Sc2In6SnC (R-3m)
functional: r2SCAN meta-GGA
share of sunlight that a flat surface absorbs: 18 %
plasmonic quality −ε1/ε2 at 532 nm: 1.96
reflectance at 532 nm: 84 %
transmittance of daylight through a film 10 nm thick: 13 %
contrast of the reflectance between polarisations at 532 nm: 6 points

ZrSiS (P4/nmm, No. 129)
functional: r2SCAN+rVV10
share of sunlight that a flat surface absorbs: 54 %
plasmonic quality −ε1/ε2 at 633 nm: 0.00
reflectance at 633 nm: 44 %
transmittance of daylight through a film 10 nm thick: 29 %
contrast of the reflectance between polarisations at 633 nm: 2 points
ratio of the second-greatest to the greatest of the three principal plasma energies: 1

Hg2NbS2 (Cmc21)
functional: r2SCAN+rVV10
share of sunlight that a flat surface absorbs: 55 %
plasmonic quality −ε1/ε2 at 633 nm: 0.00
reflectance at 633 nm: 43 %

TlBi (Pm-3m)
functional: r2SCAN meta-GGA
share of sunlight that a flat surface absorbs: 22 %
plasmonic quality −ε1/ε2 at 250 nm: 1.51
reflectance at 250 nm: 66 %
transmittance of daylight through a film 10 nm thick: 22 %
contrast of the reflectance between polarisations at 250 nm: 0 points
ratio of the second-greatest to the greatest of the three principal plasma energies: 1

CdMgCa (Imma, No. 74)
functional: r2SCAN meta-GGA
share of sunlight that a flat surface absorbs: 23 %
plasmonic quality −ε1/ε2 at 633 nm: 1.92
reflectance at 633 nm: 80 %
transmittance of daylight through a film 10 nm thick: 46 %
contrast of the reflectance between polarisations at 633 nm: 3 points
ratio of the second-greatest to the greatest of the three principal plasma energies: 0.92

BaZnH (P4/nmm)
functional: r2SCAN+rVV10
share of sunlight that a flat surface absorbs: 46 %
plasmonic quality −ε1/ε2 at 633 nm: 0.57
reflectance at 633 nm: 54 %

HgCa2 (Pnma, No. 62)
functional: r2SCAN meta-GGA
share of sunlight that a flat surface absorbs: 34 %
plasmonic quality −ε1/ε2 at 350 nm: 0.17
reflectance at 350 nm: 31 %
transmittance of daylight through a film 10 nm thick: 41 %
contrast of the reflectance between polarisations at 350 nm: 19 points

BiBaPo2Te (P4/nmm, No. 129)
functional: r2SCAN meta-GGA
share of sunlight that a flat surface absorbs: 35 %
plasmonic quality −ε1/ε2 at 633 nm: 0.84
reflectance at 633 nm: 67 %
transmittance of daylight through a film 10 nm thick: 67 %

ZnPtSi (Pnma, No. 62)
functional: r2SCAN meta-GGA
share of sunlight that a flat surface absorbs: 44 %
plasmonic quality −ε1/ε2 at 633 nm: 0.00
reflectance at 633 nm: 48 %
transmittance of daylight through a film 10 nm thick: 32 %

Ba4Sb4I3 (I4/mmm, No. 139)
functional: r2SCAN meta-GGA
share of sunlight that a flat surface absorbs: 51 %
plasmonic quality −ε1/ε2 at 633 nm: 0.00
reflectance at 633 nm: 42 %
transmittance of daylight through a film 10 nm thick: 67 %

Au2CuRb (P6/mmm, No. 191)
functional: r2SCAN+rVV10
share of sunlight that a flat surface absorbs: 38 %
plasmonic quality −ε1/ε2 at 633 nm: 1.15
reflectance at 633 nm: 50 %

Ta3TiB4 (Pmm2, No. 25)
functional: r2SCAN+rVV10
share of sunlight that a flat surface absorbs: 45 %
plasmonic quality −ε1/ε2 at 633 nm: 0.00
reflectance at 633 nm: 53 %
contrast of the reflectance between polarisations at 633 nm: 3 points

RhScP (Pnma, No. 62)
functional: r2SCAN+rVV10
share of sunlight that a flat surface absorbs: 52 %
plasmonic quality −ε1/ε2 at 633 nm: 0.00
reflectance at 633 nm: 48 %

Sr2Pd2Cd (Immm)
functional: r2SCAN meta-GGA
share of sunlight that a flat surface absorbs: 42 %
plasmonic quality −ε1/ε2 at 350 nm: 0.04
reflectance at 350 nm: 40 %
transmittance of daylight through a film 10 nm thick: 42 %
contrast of the reflectance between polarisations at 350 nm: 16 points
ratio of the second-greatest to the greatest of the three principal plasma energies: 0.83

Al3Ga2AuMg3 (P-62m, No. 189)
functional: r2SCAN meta-GGA
share of sunlight that a flat surface absorbs: 32 %
plasmonic quality −ε1/ε2 at 300 nm: 1.32
reflectance at 300 nm: 71 %
transmittance of daylight through a film 10 nm thick: 13 %
contrast of the reflectance between polarisations at 300 nm: 15 points
ratio of the second-greatest to the greatest of the three principal plasma energies: 0.83

Ti2B (Cmcm, No. 63)
functional: r2SCAN meta-GGA
share of sunlight that a flat surface absorbs: 46 %
plasmonic quality −ε1/ε2 at 633 nm: 0.00
reflectance at 633 nm: 47 %
contrast of the reflectance between polarisations at 633 nm: 7 points
ratio of the second-greatest to the greatest of the three principal plasma energies: 0.86